Simulation summary

Compound  Space group  Case  Method  Remark  Result
Mn2TiS4  C2/m  (010) surface, 8.2 Å film  PBEsol  -  surface energy 0.86 J/m2
isoferroplatinum (FePt₃)  -  Sc_{Fe}, substitution level 1/8  r2SCAN  not the ground state  lattice constant a 3.902 Å; mean distance from the doped site to its 12 nearest neighbours 2.796 Å; change in volume per atom 0.915 %